Simulation summary

compound; space group; functional; cell volume per atom [A^3/atom]
KFeSe2; C2/c; PET-OMat-S (machine-learned potential); 27.9
CdZnO2; Cmmm; DFT (PBEsol); 14.6